DFT results

* O-terminated TiN(111) (1 ML of O on the sites of the next N layer, with H on one third of the O atoms), O atom (bonded to Ru) of intact adsorbed RuO4, surface coverage 1.08 nm⁻²: RPBE ΔSCF on r²SCAN+rVV10 geometries (remark: its lab check passed, but had no case like this; an idealized termination; partly dissociated, with a bond stretched by over 18%; a bond of the surface opens; a charge-transfer final state, so the main line may lie higher) core-level O 1s binding energy (from the Fermi level, calibrated to one measured line) 530.24 eV
* clean α-Al2O3(0001) surface, surface O atom (bonded to 5 Al; 2.1 Å below the adsorbate-free surface's top heavy atom) beside reacted SiH2Cl2 (split into SiH2 (on O) and 2 × Cl (on Al)), surface coverage 0.73 nm⁻²: HSE06 ΔSCF on r²SCAN+rVV10 geometries (remark: its lab check passed, but had no case like this; other products may be lower) core-level O 1s binding energy (from the vacuum level of the adsorbate-free surface, calibrated to one measured line) 535.72 eV, core-level O 1s binding-energy shift (relative to the substrate's own line) 0.49 eV
* SiO2 (amorphous, 4.1 surface OH per nm²), O atom (in a molecule with no bond to the surface; bonded to H and C; accepting an H bond from O, donating an H bond to O) of intact adsorbed iPrOH, surface coverage 0.69 nm⁻²: HSE06 ΔSCF on r²SCAN+rVV10 geometries (remark: its lab check passed, but had no case like this; one small patch, and a learned potential made the glass; the surface is metastable, as it has a lower form) core-level O 1s binding energy (from the vacuum level of the adsorbate-free surface, calibrated to one measured line) 538.29 eV, core-level O 1s binding-energy shift (relative to the substrate's own line) 0.12 eV
* InGaZnO4 (amorphous, bare surface), surface O atom (bonded to Ga, In and Zn; 2.5 Å below the adsorbate-free surface's top heavy atom) beside reacted ZnEt2 (split into C2H5Zn (on O) and C2H5 (on In)), surface coverage 0.86 nm⁻²: PBEsol ΔSCF on r²SCAN+rVV10 geometries (remark: its lab check passed, but had no case like this; one small patch, and a learned potential made the glass; other products may be lower) core-level O 1s binding energy (from the vacuum level of the adsorbate-free surface, calibrated to one measured line) 536.12 eV, core-level O 1s binding-energy shift (relative to the substrate's own line) 0.03 eV
* surface-hydroxylated m-HfO2(001) (7.6 OH_br/nm²), surface O atom (bonded to H and 2 Hf, and to Mo of the adsorbate; 0.2 Å above the adsorbate-free surface's top heavy atom) beside the adsorbed product of the step O-H* + MoO2Cl2 → O-MoO2Cl* + HCl, surface coverage 0.95 nm⁻²: PBEsol ΔSCF on r²SCAN+rVV10 geometries (remark: its lab check passed, but had no case like this; the product may have lower forms) core-level O 1s binding energy (from the vacuum level of the adsorbate-free surface, calibrated to one measured line) 537.30 eV, core-level O 1s binding-energy shift (relative to the substrate's own line) 1.90 eV
* H-terminated Si(110) (one H per top-layer Si atom), O atom (in C5H9O2; bonded to H and C; donating an H bond to O) of reacted acetylacetone (enol) (turned into C5H9O2 (with H from the slab, on Si)), surface coverage 0.80 nm⁻²: PBEsol ΔSCF on r²SCAN+rVV10 geometries (remark: other products may be lower) core-level O 1s binding energy (from the vacuum level of the adsorbate-free surface, calibrated to one measured line) 537.74 eV
* uncovered (0001) face of ruthenium, O atom (in C4CrO4; bonded to C, and to Ru of the surface; O-C 1.22 Å, O-surface Ru 2.19 Å) of reacted Cr(CO)6 (split into C4CrO4 (on Ru) and 2 × CO (on Ru)), surface coverage 0.99 nm⁻²: r²SCAN ΔSCF on r²SCAN+rVV10 geometries (remark: its lab check passed, but had no case like this; other products may be lower) core-level O 1s binding energy (from the Fermi level, calibrated to one measured line) 530.88 eV
* hydroxylated rutile SnO2(110), with 4.7 terminal OH and 4.7 bridging OH per nm², surface O atom (bonded to 3 Sn; 3.3 Å below the surface's top heavy atom; one of 6 alike): r²SCAN ΔSCF on r²SCAN+rVV10 geometries (remark: its lab check passed, but had no case like this) core-level O 1s binding energy (from the vacuum level, calibrated to one measured line) 536.24 eV, core-level O 1s binding-energy shift (relative to the substrate's own line) 0.24 eV, initial-state part of the O 1s shift (relative to the substrate's own line) 0.11 eV, final-state (screening) part of the O 1s shift (relative to the substrate's own line) 0.13 eV